Calculated properties

formula	symmetry	case	theory	remark	result
aqueous oxidation of the Si-H bond of SiH₂(SiH₃)-H (a cluster model of silicon) by peracetic acid with HF	-	+3 explicit H2O, [preassociated etchant] = 1 M, one-step oxidation	ωB97M-V/C-PCM//B3LYP-D4	this method missed its lab check	Gibbs energy barrier at 25 °C (largest rise from the reactants or any minimum reached first) 150.3 kJ/mol; log10 of the Eyring rate per bond in s⁻¹ (25 °C, 1 mol/L of preassociated etchant) -13.5
precursor complex in the gas-phase ligand metathesis of HfH₃I with BH₃ giving HfH₄ and BH₂I	-	multiplicity = 1	ωB97X-D3(BJ)	-	entropy at 298 K and 1 bar relative to the separated reactants -143.6 J/(mol K); Hf-B distance (additional bond between the two reactants) 2.27 Å; Hf-B Mayer bond order (additional bond between the two reactants) 0.53; Hf-H distance (additional bond between the two reactants) 2.10 Å; Hf-H Mayer bond order (additional bond between the two reactants) 0.30; H-B distance (additional bond between the two reactants) 1.26 Å
the reaction (CH3)2NNH2* → N(CH3)2* + NH2* on Ir(111) precovered with 7.8 CO per nm²	-	1.03 nm² cell	harmonic transition-state theory on optB88-vdW//rev-vdW-DF2	the same calculation in rev-vdW-DF2 missed its lab check on clean surfaces' barriers; the layer rearranges into a higher form than its reference, and a lower one may exist; any barrier to entering the layer is left out; may be too fast, as any rise to the separated fragments isn't counted	log10 of the reaction probability per collision from the gas (300 °C, if the layer doesn't block it) -1.2
HfZrO4	Pc	Ga on Hf's site next to Ta on Hf's site, polar orthorhombic phase, Hf and Zr in alternate (001) planes, charge -1, spin 1/2, about C1 symmetry, nucleus: Hf with 7 O at 2.04 to 2.26 Å, 3.77 Å from the atom with the most spin	DFT-HSE06	-	net spin on the atom (in its Voronoi cell) 0.005 electrons; net d spin on the atom (in its PAW sphere) 0.004 electrons
reaction [Cr(C₂O₄)(H₂O)₄]⁺ + C₂O₄²⁻ ⇌ [Cr(C₂O₄)₂(H₂O)₂]⁻ + 2 H₂O in aqueous solution	-	ligand, in any protonation state: oxalate	r2SCAN-D4/SMD//B3LYP-D4 with no outer waters	the same calculation in ωB97M-V/SMD missed its lab check; the method's mean absolute error on like measurements is 10.1 log units; a structure keeps a stray imaginary mode	log10 of the binding constant at 25 °C 21.2
aqueous [Fe(C₂H₄NO₂)₂(H₂O)₂] complex	-	octahedral, quintet, ligand bound by 2 amine N and 2 carboxyl O; ligand, in any protonation state: glycinate	B3LYP-D4/C-PCM with no outer waters	-	highest harmonic wavenumber 3836 cm-1
partially F-substituted Ge(111):H (one H per top Ge atom, 0.8 H nm⁻² exchanged for F)	-	reaction H(surface) + HF(g) → F(surface) + H2(g), lateral cell area of 1.25 nm²	RPBE//r2SCAN+rVV10	r2SCAN+rVV10 missed its lab check on metals	mean reaction energy (from zero up to this coverage) -0.34 eV
W	No. 229	ordered substitutional alloy with Ag occupying 1/16 of the W sites, W₁₅Ag (Pm-3m), neutral cell, [100] uniaxial tension with lateral and shear stresses relaxed	DFT-r2SCAN	-	true tensile stress (at 1% tensile strain) 3.59 GPa; true tensile stress (at 2.5% tensile strain) 8.48 GPa; true tensile stress (at 5% tensile strain) 15.2 GPa; true tensile stress (at 7.5% tensile strain) 20.2 GPa; true tensile stress (at 10% tensile strain) 22.8 GPa; true tensile stress (at 12.5% tensile strain) 23.5 GPa
bixbyite In2O3	Ia-3	N on O's site next to interstitial H, net spin 1 μB at charge +3 and 0 μB at charge +2, in a metastable form at charge +3	HISS	it has rearranged away from the named sites; one charge is never the lowest (negative U); the pair isn't bound at some charges; the host also self-traps holes; such values missed their lab check	vertical photoionization energy (hole release from charge +3) 2.61 eV
HI* → H* + I* on (CH₃)₃CN-precovered Mo(110) (2.9 (CH₃)₃CN/nm²)	-	simulation cell of 1.75 nm² in the surface plane	harmonic transition-state theory on RPBE//rev-vdW-DF2	the saddle is mainly another motion than the bond's breaking	log10 of the backward rate constant in s⁻¹ (300 °C, per site at unit coverages) -9.4
gas-phase dissociation MoCl₅(thf) → MoCl₅ + THF	-	thf: tetrahydrofuran	r2SCAN-D4//ωB97X-D3(BJ)	not checked against measurements	bond dissociation energy at 0 K 0.87 eV
a-In–Ga–Zn–O with cation ratio In:Ga:Zn = 2:1:2	-	Ga atom (bonded to 5 O; 3.65 Å from the defect) at an O vacancy holding two H (charge 0; as two H on metals; the missing O was bonded to 2 In and 1 Zn; nearest metals Zn at 2.0 Å, In at 2.1 Å, Zn at 2.9 Å, In at 3.1 Å and Zn at 3.4 Å)	HSE06 on r2SCAN geometries	such values missed their lab check; a learned potential made the glass; includes a lasting rearrangement of the glass	quadrupole coupling C_Q of ⁷¹Ga -14.7 MHz
amorphous SiO₂ with 4.1 OH/nm²	-	band of the C-C stretch of CH3 bonded to C (mixed with the C-C stretch of CH2 bonded to C and Si; one mode per cell) at the reacting site after the step O-H* + O-Si(nPr)Cl2* → (O)2Si(nPr)Cl* + HCl (earlier: Si(nPr)Cl3 binds at O-H and loses Cl as HCl), lateral cell size 1.5 nm²	DFT-PBEsol	one small patch, and a learned potential made the glass; the product may have lower forms	mean length of the stretching bonds 1.522 Å
adsorbate-free Co (0001) facet	-	surface Co atom (bonded to 9 Co, and to O of the adsorbate; 0.1 Å above the adsorbate-free surface's top heavy atom) beside intact adsorbed tricarbonyl(1,3-cyclohexadiene)ruthenium, coverage 1.19 × 10¹⁴ cm⁻²	r2SCAN on r2SCAN+rVV10 geometries	-	Bader charge of Co (ground state) 0.16 e; Bader charge of Co (with the core hole, counting its charge) 0.04 e; local spin moment of Co (ground state) 1.86 μB; local spin moment of Co (with the core hole) 0.52 μB
wurtzite-type AlN with beryllium substituted on 4.17% and zirconium on 4.17% of the cation sites	-	zero external stress, single Al₄₄Be₂Zr₂N₄₈ SQS cell, concerted ferroelectric switching via layered hexagonal geometry	r2SCAN+rVV10	this method missed its lab check; real films switch at far lower fields	intrinsic coercive field from the path's steepest slope (forward) 26.9 MV/cm; intrinsic coercive field from the path's steepest slope (backward) 27.4 MV/cm
the gas-phase dissociative ionization e⁻ + TaF4(NiPr2) → TaF3(NiPr2)⁺ (rearranged) + F + 2 e⁻	-	-	B2GP-PLYP-D3(BJ)//ωB97X-D3(BJ)	not checked against measurements	thermochemical threshold energy at 0 K 12.04 eV
AlN	-	defect pair of Ti at the Al position and Si at the Al position, charge 0, spin 1, about C1 symmetry, nucleus: Al with 4 N at 1.83 to 1.91 Å, 3.14 Å from the atom with the most spin	PBEsol on HSE06 geometries	-	quadrupole coupling eQVzz/h of ²⁷Al -3.62 MHz; net spin on the atom (in its Voronoi cell) 0.008 electrons
Nb2 cluster on Ta(110)	-	most favorable lying-down configuration	r2SCAN+rVV10	-	shortest Nb-Nb distance within the cluster 2.41 Å; shortest distance to a surface Ta atom 2.62 Å; net Bader charge on the cluster -0.16 e; net Hirshfeld spin moment on the cluster 0.0 μB; adhesion energy against the free cluster frozen in this shape (positive if bound) 9.38 eV
the gas-phase ligand exchange WH(O)F3 + BH3 → WH2(O)F2 + BH2F	-	-	r2SCAN-D4//ωB97X-D3(BJ)	not checked against measurements	reaction enthalpy at 298 K -19.8 kJ/mol
Si(110) covered with hydrogen except at the reacting site	-	band of the Ge-H stretch of GeH bonded to Ge and two Si (one mode per cell) at the reacting site after the step GeH4(g) → GeH3* + H* (at two bonded surface atoms (bare Ge and bare Ge)), lateral cell size 1.3 nm²	DFT-PBEsol	not checked against measurements; the product may have lower forms; rough, from few k-points	infrared intensity (per cell, summed over both in-plane directions) 120 km/mol
Nb(110) (clean surface)	-	ordered monolayer of the phosphonic acid C4H11O3P (R-PO(OH)2 → RPO3H* + ½ H2, R = butyl), 5.21 × 10¹⁴ molecules/cm², 2 per cell	BEEF-vdW on rev-vdW-DF2 geometries	not checked against measurements	reaction energy per molecule (from the uncoated surface and the gas, negative if favourable) -2.60 eV; work function of the uncoated surface 4.68 eV
H₃O⁺-mediated Al–Sb bond hydrolysis in AlCl₂(H₂O)–SbH₂ (AlSb cluster model) in aqueous solution	-	extra explicit H2O: 3, etchant: 1 mol/L, reaction type: hydrolysis	ωB97M-V/C-PCM//B3LYP-D4	this method missed its lab check; the change with temperature is unreliable; the metal has fewer neighbors than in many solids, so may react far more easily than its film; the metal may hold too few waters; ωB97M-V's barriers on metals are below measured ones	log10 of the Eyring rate per bond in s⁻¹ (80 °C, 1 mol/L of etchant) 6.5; log10 of the Eyring rate per bond in s⁻¹ (160 °C, 1 mol/L of etchant) 5.8
amorphous In-Ga-Zn oxide (In:Ga:Zn = 5:1:6)	-	Zn atom (bonded to 4 O at 1.93 to 2.01 Å), defect-free, quenched sample 7	HSE06 on r2SCAN geometries	such values missed their lab check; a learned potential made the glass	quadrupole coupling C_Q of ⁶⁷Zn -10.7 MHz
orthorhombic (Pca2_1) Hf₀.₅Zr₀.₅O₂(001) ferroelectric capacitor with W(110) electrodes at zero bias	-	8 cation planes thick, ordered alloy, bcc W strained to fit the film, abrupt single-domain model, polarization counted from cubic fluorite, with Al in place of all the outermost cations and 1/2 O removed for each outermost cation at its top interface, at the bottom electrode	RPBE on r2SCAN+rVV10 geometries	the same calculation in r2SCAN+rVV10 missed its lab check; includes any change in the interface's bonding	change in the electron barrier on polarization switching (pointing away from the electrode minus toward it) -0.50 eV
CdTe	-	Re at the Cd position, net spin moment: 1 μB for charge +2, 0 μB for charge +1	HISS	such barriers missed their lab check, and real ones can be far lower	classical capture barrier from the configuration-coordinate curves (electron capture at charge +2) 1.59 eV; Marcus capture barrier (electron capture at charge +2) 2.09 eV; classical capture barrier from the configuration-coordinate curves (hole capture at charge +1) 0.02 eV; Marcus capture barrier (hole capture at charge +1) 0.01 eV
a-In–Ga–Zn–O with cation ratio In:Ga:Zn = 2:1:3	-	Zn atom (bonded to 4 O; 3.78 Å from the defect) at an O vacancy holding one H (charge -1; as H on metal; the missing O was bonded to 2 In, 1 Ga and 1 Zn; nearest metals In at 2.0 Å, In at 2.2 Å, Zn at 2.5 Å, Ga at 3.0 Å and Zn at 3.1 Å)	HSE06 on r2SCAN geometries	such values missed their lab check; a learned potential made the glass; metals trap two of the electrons, and in HSE06 such forms are almost never as stable as charge +1	quadrupole coupling C_Q of ⁶⁷Zn 20.1 MHz
HfO₂ + 3.12 at.% Sc + 3.12 at.% V (cation basis), orthorhombic Pbca, antipolar	-	relaxed lattice parameters and positions (zero stress), one Hf₃₀ScVO₆₄ SQS, no configurational averaging	r2SCAN+rVV10	-	effective coordination number of O 3.4; mean bond length of O 2.119 Å
CaF2	Fm-3m	Pb on Ca's site	DFT-r2SCAN	-	distance from the Pb atom to its nearest neighbour, F (charge +2) 2.20 Å; displacement of the Pb atom from the lattice site (charge +2) 0.00 Å; distance from the Pb atom to its nearest neighbour, F (charge -2) 2.52 Å; displacement of the Pb atom from the lattice site (charge -2) 0.37 Å; distance from the Pb atom to its nearest neighbour, F (charge -3) 2.51 Å; displacement of the Pb atom from the lattice site (charge -3) 0.73 Å
amorphous In-Zn oxide (In:Zn = 1:2)	-	Zn atom (bonded to 4 O; 3.57 Å from the defect) at an O vacancy with two H 4.3 Å away (charge 0; as two H on metals; the missing O was bonded to 4 In; the metals nearest to the vacant site are In at 2.2 Å, In at 2.7 Å, In at 2.7 Å, In at 2.9 Å and Zn at 3.0 Å)	DFT-r2SCAN	not checked against measurements; a learned potential made the glass; includes a lasting rearrangement of the glass; with the core hole its sign may differ	initial-state Zn 1s binding-energy shift (relative to its element's mean in the defect-free film) 0.19 eV; initial-state Zn 1s binding-energy shift (relative to the same atom without the defect) -0.08 eV
gas-phase ligand metathesis Ti(CH₃CH(CH₃)O)4 + Si₂H₆ → TiH(CH₃CH(CH₃)O)3 + CH₃CH(CH₃)OSiH₂SiH₃	-	-	transition-state theory with Eckart tunneling on PW6B95-D3(BJ)//ωB97X-D3(BJ)	not checked against measurements	log10 of the rate constant in cm³ molecule⁻¹ s⁻¹ (100 °C, high-pressure limit) -21.9; log10 of the rate constant in cm³ molecule⁻¹ s⁻¹ (200 °C, high-pressure limit) -20.7; log10 of the rate constant in cm³ molecule⁻¹ s⁻¹ (300 °C, high-pressure limit) -19.8; log10 of the rate constant in cm³ molecule⁻¹ s⁻¹ (400 °C, high-pressure limit) -19.2
reaction Co(Me-amd)2* → Co(CH3NC(CH2)NCH3)(Me-amd)* + H* on Si-terminated CoSi2(111) precovered with 5.4 CH3 per nm²	-	1.49 nm² cell, Me-amd: N,N'-dimethylacetamidinate	harmonic transition-state theory on r2SCAN+rVV10//rev-vdW-DF2	the same calculation in rev-vdW-DF2 missed its lab check on clean surfaces' barriers; the surface itself rearranges; an adsorbed state may be short-lived; may be too fast, as any rise to the separated fragments isn't counted; may be bound too weakly, as this method favours another spin	log10 of the forward rate constant in s⁻¹ (200 °C) -3.9; log10 of the forward rate constant in s⁻¹ (300 °C) -1.1; log10 of the forward rate constant in s⁻¹ (400 °C) 0.9
orthorhombic (Pca2_1) Hf₀.₅Zr₀.₅O₂(111) ferroelectric capacitor with Ru(0001) electrodes at zero bias	-	6 cation planes thick, ordered alloy, hcp Ru strained to fit the film, abrupt single-domain model, polarization counted from cubic fluorite, with Mg in place of all the outermost cations and 1 O removed for each outermost cation at its top interface, polarized toward the top interface	LDA on r2SCAN+rVV10 geometries	the same calculation in HSE06 missed its lab check	electron barrier (interface that the polarization points away from) 1.41 eV; electron barrier (interface that the polarization points toward) 1.91 eV; hole barrier (interface that the polarization points away from) 2.48 eV; hole barrier (interface that the polarization points toward) 1.97 eV